Within r2SCAN+rVV10 with HSE06 band edges, a vertical InSe/PbI2 heterostructure of monolayers (remark: this method failed a lab check: barrier for holes) is found to have a valence band offset Ev(bottom layer) − Ev(top layer) of -0.346 eV.